At the ωB97M-V/SMD//B3LYP-D4 level, the transition state in the aqueous cleavage of the Sn-O bond of Sn(CH3)(OH)2-OSn(OH)2CH3 (a cluster model of a tin-oxo resist) by acid hydrolysis with H3O⁺ (3 further explicit waters, etchant at 1 mol/L, hydrolysis; at this point: Sn-O breaks) shows a Sn-O Wiberg bond order (bond to the leaving group) of 0.05, an intrinsic atomic orbital charge on the central Sn of 1.84 e and an intrinsic atomic orbital charge on the leaving O of -0.91 e.
At the ωB97M-V/SMD//B3LYP-D4 level, the second intermediate in the aqueous cleavage of the Sn-O bond of SnF3-OSi(OH)3 (a cluster model of a silicate of Sn) by F⁻ (3 further explicit waters, etchant at 1 mol/L, a path on which the metal first binds the new group; at this point: with the bond whole and a new group other than water on the metal) shows a Sn-O Wiberg bond order (bond to the leaving group) of 0.32, an intrinsic atomic orbital charge on the central Sn of 2.10 e and an intrinsic atomic orbital charge on the leaving O of -0.88 e.